Calculations on an arsenic substitutional on selenium (next to 1 Hf and 2 Ti) in a sheet of Hf2Ti2VSe10 (doped with 5% arsenic) with DFT (r2SCAN) yield a density of states within about 0.4 eV of the Fermi level of 0.259 states/eV per atom. With PET-OMAD-S (machine-learned potential), we obtain for Cu2Ga4P2Se3S in C2 a shear modulus (Hill average) of 33.90 GPa, a Young's modulus (Hill average) of 88.23 GPa, a highest zone-centre vibration of the computed cell of 357.2 cm⁻¹, an energy of mixing from CuGa2PSe2 and CuGa2PS2 in the I-4m2 structure of 0.364 meV/atom, a Poisson's ratio (Hill average) of 0.301 and a longitudinal speed of sound in a polycrystal of 4.886 km/s. Calculations on Pb substituting for Al in BeAl2SiN4 in I-42m (1 in 16) with OFR2 (remark: doubtful: it includes the strain energy of another functional's geometry) yield a substitution energy of 7.25 eV. Calculations on Ta2Nb2C3 in R-3m with DFT (PBEsol) yield a formation energy of -0.64 eV/atom. With rVV10, we obtain for Co3NiSe4S4 in C2/m a density of states within about 0.4 eV of the Fermi level of 0.689 states/eV per atom and an energy of mixing from Co3NiSe8 and Co3NiS8 in the C2/m structure of -0.251 meV/atom. Calculations on a neutral antimony vacancy (site 2 of 3) in Cu11Sb3 in Pm (supercell of 28 atoms, under copper-rich conditions) with MACE-MPA-0 (machine-learned potential) yield a formation energy of 1.40 eV. Calculations on a cadmium substitutional on tin in Ca3CoIn3Sn2 in P-62m (substituted fraction x = 1/6) with DFT-LDA yield a density of states within about 0.4 eV of the Fermi level of 0.592 states/eV per atom. With DFT (r2SCAN), we obtain for Hf10MoWCu4 in Cmmm (remark: doubtful: it includes the strain energy of another functional's geometry) an energy of mixing from Hf5MoCu2 and Hf5WCu2 in the I4/mmm structure of 6.131 meV/atom. With PBEsol+DMFT, we obtain for the (101) surface of CsCo2S2 in I4/mmm (3.6 Å film) a largest lasting moment of a d shell in the paramagnet of 1.498 μB and a largest instantaneous moment of a d shell of 1.780 μB. With r²SCAN+SOC, we obtain for the (001) surface of LaIr4B4 in P42/n (5.9 Å film) (remark: doubtful: it includes the strain energy of another functional's geometry) a surface energy of 2.13 J/m2. Calculations on Ge substituting for Al in SrNi3Al2 in P6/mmm (1 in 12) with DFT (PBEsol) yield a density of states within about 0.4 eV of the Fermi level of 0.465 states/eV per atom. Calculations on I substituting for Se (site 3 of 4) in PtSSe in Cm (12.5% I) with r²SCAN+D3(BJ) yield a lattice constant a of 22.25 Å, a lattice constant b of 3.648 Å, a lattice constant c of 6.318 Å, a mean distance from the doped site to its 3 nearest neighbours of 2.735 Å and a change in volume per atom of 2.931 %. Calculations on the (11-20) surface of PtSeTe in P3m1 (7.9 Å film) with DFT-LDA yield a density of states within about 0.2 eV of the Fermi level of 0.681 states/eV per atom. With SevenNet-l3i5 (machine-learned potential), we obtain for Sc3CuZn2CdSi2 in Amm2 a bulk modulus of 95 GPa. With AM05, we obtain for a neutral lithium vacancy (site 2 of 2) in NaLi2InF6 in R3 (40-atom supercell) a net spin moment of the cell of 1 μB and a largest spin moment on one atom of 0.080 μB. Calculations on the MgTaN2(101) surface in I41/amd (slab thickness = 7.7 Å) with MS-B86bl (remark: doubtful: it includes the strain energy of another functional's geometry) yield a surface energy of 2.04 J/m2. Calculations on Sc10CoNi in P-1 with SevenNet-0 (machine-learned potential) yield a bulk modulus of 61 GPa. With hybrid DFT (HSE06), we obtain for Cd substituting for Ga in Ca3Mg2Ga in C2/m (1 in 6) a density of states within about 0.4 eV of the Fermi level of 0.583 states/eV per atom. Calculations on CrTiTaC3 in Cm with DFT (r2SCAN) (remark: doubtful) yield a density of states within about 0.4 eV of the Fermi level of 0.229 states/eV per atom and a largest spin moment on one atom of 2.072 μB. With PET-OMat-S (machine-learned potential), we obtain for Sr2Ag in C2/m a volume of 40.1 Å³/atom. With PET-MAD-S 1.6 (machine-learned potential), we obtain for BaMgBiF in P4/nmm a shear modulus (Hill average) of 21.74 GPa, a Young's modulus (Hill average) of 54.58 GPa, an elastic constant C11 of 78.88 GPa, an elastic constant C12 of 13.16 GPa, an elastic constant C13 of 27.14 GPa and an elastic constant C33 of 46.62 GPa. With hybrid DFT (HSE06), we obtain for In2GaSb3 in C2/m (remark: doubtful: it includes the strain energy of another functional's geometry) a formation energy of 0.00 eV/atom. With DFT (PBEsol), we obtain for La2NiCuGe2 in P-6m2 a lowest optical phonon at the zone centre (negative if imaginary) of 78.48 cm⁻¹. Calculations on a cadmium substitutional on nickel (4-fold site) in CuCo3Ni2S8 in R3m (substituted fraction x = 1/4) with DFT-LDA yield a density of states within about 0.4 eV of the Fermi level of 0.443 states/eV per atom. Calculations on In2Al6AsSb7 in P3m1 with HISS yield a calculated widest gap near the Fermi level of 0.821 eV and a calculated gap between filled and empty levels of 0.821 eV. Calculations on Al substituting for Ir in L10 VIr in P4/mmm (1 in 16) with SevenNet-l3i5 (machine-learned potential) yield a substitution energy of 0.51 eV. Calculations on a chlorine substitutional on selenium (site 1 of 3) in Hf2Ti2S5Se3 in Pm (substituted fraction x = 1/6) with rVV10 yield a density of states within about 0.4 eV of the Fermi level of 0.413 states/eV per atom. With HSE03+SOC, we obtain for KRhTe2 in P-3m1 a calculated band gap of 0.48 eV. Calculations on a neutral Ni interstitial in Y8Ni in P-62m (27-atom cell, Ni-rich) with MACE-MPA-0 (machine-learned potential) yield a formation energy of -0.55 eV. With WC, we obtain for Cu2HgSnSTe3 in Cm a density of states within about 0.4 eV of the Fermi level of 0.156 states/eV per atom. Calculations on Ti2C in P-3m1 with DFT (r2SCAN) yield a density of states within about 0.4 eV of the Fermi level of 0.773 states/eV per atom. With hybrid DFT (HSE06), we obtain for MgLaPd in P-62m a calculated band gap of 0.00 eV.